First-principles data

With DFT-PBEsol, we obtain for a neutral Zn vacancy (6-fold site) in MgZn3Sn2O8 (C2/m, No. 12) (periodic cell with 28 atoms) a net μ_spin per cell of 2 μ_B and a maximum site-projected spin moment of 0.214 μ_B.
Calculations on a neutral H vacancy in H2ZnSO5 (C2/c) (36-atom cell) with DFT (r2SCAN) yield a net μ_spin per cell of 1 μ_B and a maximum site-projected spin moment of 0.288 μ_B.